Simulation summary

With r²SCAN, we obtain for Ba3Bi2InO9 (space group P-3m1) an interband contribution to ε2 at 3 eV of 1.3 and an interband contribution to ε2 at 5 eV of 1.4.

Calculations on Sr2Pt4Al3 (space group Cmce) with r²SCAN yield an interband contribution to ε2 at 0.5 eV of 72, an interband contribution to ε2 at 0.75 eV of 61, an interband contribution to ε2 at 1 eV of 47, an interband contribution to ε2 at 1.25 eV of 28, an interband contribution to ε2 at 1.5 eV of 21 and an interband contribution to ε2 at 2 eV of 13.

Calculations on cubic AlN4Ta3 (space group Pm-3m, no. 221) with r²SCAN yield an interband contribution to ε2 at 0.5 eV of 69, an interband contribution to ε2 at 0.75 eV of 59, an interband contribution to ε2 at 1 eV of 35, an interband contribution to ε2 at 1.25 eV of 17, an interband contribution to ε2 at 1.5 eV of 10 and an interband contribution to ε2 at 2 eV of 3.8.

With r²SCAN, we obtain for IrInGe (space group Pnma) an interband contribution to ε2 at 0.5 eV of 74, an interband contribution to ε2 at 0.75 eV of 49, an interband contribution to ε2 at 1 eV of 32, an interband contribution to ε2 at 1.25 eV of 26, an interband contribution to ε2 at 1.5 eV of 20 and an interband contribution to ε2 at 2 eV of 15.

With r²SCAN, we obtain for Sr2Pd3Ga5 (space group Ibam) an interband contribution to ε2 at 3 eV of 6.9 and an interband contribution to ε2 at 5 eV of 5.8.

Calculations on tetragonal NiPaRh2 (space group P4/mmm, no. 123) with r²SCAN yield an interband contribution to ε2 at 3 eV of 25 and an interband contribution to ε2 at 5 eV of 19.

Calculations on rhombohedral AgAuMg4Pd2 (space group R-3m, no. 166) with r²SCAN yield an interband contribution to ε2 at 0.5 eV of 58, an interband contribution to ε2 at 0.75 eV of 27, an interband contribution to ε2 at 1 eV of 14, an interband contribution to ε2 at 1.25 eV of 7.3, an interband contribution to ε2 at 1.5 eV of 4.5 and an interband contribution to ε2 at 2 eV of 4.9.

Calculations on hexagonal FeS2Ti6 (space group P-62m, no. 189) with r²SCAN yield an interband contribution to ε2 at 3 eV of 17 and an interband contribution to ε2 at 5 eV of 7.3.

With r²SCAN, we obtain for tetragonal CuNi9Zn2 (space group P4/mmm, no. 123) an interband contribution to ε2 at 3 eV of 9.5 and an interband contribution to ε2 at 5 eV of 7.4.

Calculations on tetragonal Al2BaIn2 (space group I4/mmm, no. 139) with r²SCAN yield an interband contribution to ε2 at 0.5 eV of 34, an interband contribution to ε2 at 0.75 eV of 26, an interband contribution to ε2 at 1 eV of 22, an interband contribution to ε2 at 1.25 eV of 27, an interband contribution to ε2 at 1.5 eV of 28 and an interband contribution to ε2 at 2 eV of 29.

Calculations on orthorhombic Ge2NiTb (space group Cmcm, no. 63) with r²SCAN yield an interband contribution to ε2 at 0.5 eV of 49, an interband contribution to ε2 at 0.75 eV of 32, an interband contribution to ε2 at 1 eV of 22, an interband contribution to ε2 at 1.25 eV of 21, an interband contribution to ε2 at 1.5 eV of 18 and an interband contribution to ε2 at 2 eV of 16.

With r²SCAN, we obtain for rhombohedral AlCuPd2Sc4 (space group R-3m, no. 166) an interband contribution to ε2 at 0.5 eV of 133, an interband contribution to ε2 at 0.75 eV of 48, an interband contribution to ε2 at 1 eV of 18, an interband contribution to ε2 at 1.25 eV of 10, an interband contribution to ε2 at 1.5 eV of 7.8 and an interband contribution to ε2 at 2 eV of 8.4.

With r²SCAN, we obtain for MnP-type molybdenum monoarsenide (space group Pnma, no. 62) an interband contribution to ε2 at 0.5 eV of 49, an interband contribution to ε2 at 0.75 eV of 42, an interband contribution to ε2 at 1 eV of 36, an interband contribution to ε2 at 1.25 eV of 31, an interband contribution to ε2 at 1.5 eV of 28 and an interband contribution to ε2 at 2 eV of 18.

Calculations on rhombohedral Ag2Sc2Zn15 (space group R-3m, no. 166) with r²SCAN yield an interband contribution to ε2 at 3 eV of 22 and an interband contribution to ε2 at 5 eV of 5.1.

Calculations on tetragonal IrRuZr6 (space group I4/mmm, no. 139) with r²SCAN yield an interband contribution to ε2 at 3 eV of 16 and an interband contribution to ε2 at 5 eV of 11.

With r²SCAN, we obtain for tetragonal AgNi2Sc3 (space group P4/mmm, no. 123) an interband contribution to ε2 at 0.5 eV of 43, an interband contribution to ε2 at 0.75 eV of 23, an interband contribution to ε2 at 1 eV of 17, an interband contribution to ε2 at 1.25 eV of 11, an interband contribution to ε2 at 1.5 eV of 6.7 and an interband contribution to ε2 at 2 eV of 5.9.

Calculations on cubic BZn23Zr6 (space group Fm-3m, no. 225) with r²SCAN yield an interband contribution to ε2 at 0.5 eV of 45, an interband contribution to ε2 at 0.75 eV of 42, an interband contribution to ε2 at 1 eV of 38, an interband contribution to ε2 at 1.25 eV of 38, an interband contribution to ε2 at 1.5 eV of 32 and an interband contribution to ε2 at 2 eV of 27.

With r²SCAN, we obtain for TaCrP (space group P4/nmm) an interband contribution to ε2 at 0.5 eV of 64, an interband contribution to ε2 at 0.75 eV of 52, an interband contribution to ε2 at 1 eV of 41, an interband contribution to ε2 at 1.25 eV of 38, an interband contribution to ε2 at 1.5 eV of 37 and an interband contribution to ε2 at 2 eV of 27.

Calculations on hexagonal Nb5Sn3Zn (space group P63/mcm, no. 193) with r²SCAN yield an interband contribution to ε2 at 3 eV of 14 and an interband contribution to ε2 at 5 eV of 10.

With r²SCAN, we obtain for orthorhombic Cu2C2N3H2Cl2 (space group Imma, no. 74) an interband contribution to ε2 at 0.5 eV of 13, an interband contribution to ε2 at 0.75 eV of 1.9, an interband contribution to ε2 at 1 eV of 1.8, an interband contribution to ε2 at 1.25 eV of 2.0, an interband contribution to ε2 at 1.5 eV of 0.62 and an interband contribution to ε2 at 2 eV of 0.05.

With r²SCAN, we obtain for monoclinic Ir5RuZr6 (space group P2/m, no. 10) an interband contribution to ε2 at 3 eV of 15 and an interband contribution to ε2 at 5 eV of 13.

With r²SCAN, we obtain for NbCo4Cu (space group F-43m) an interband contribution to ε2 at 0.5 eV of 84, an interband contribution to ε2 at 0.75 eV of 57, an interband contribution to ε2 at 1 eV of 47, an interband contribution to ε2 at 1.25 eV of 48, an interband contribution to ε2 at 1.5 eV of 36 and an interband contribution to ε2 at 2 eV of 27.

Calculations on Ca2HfZrP4 (space group P2/m) with r²SCAN yield an interband contribution to ε2 at 3 eV of 5.7 and an interband contribution to ε2 at 5 eV of 10.

With r²SCAN, we obtain for Sc4Rh3Al (space group P4/mmm) an interband contribution to ε2 at 0.5 eV of 86, an interband contribution to ε2 at 0.75 eV of 52, an interband contribution to ε2 at 1 eV of 32, an interband contribution to ε2 at 1.25 eV of 23, an interband contribution to ε2 at 1.5 eV of 16 and an interband contribution to ε2 at 2 eV of 8.5.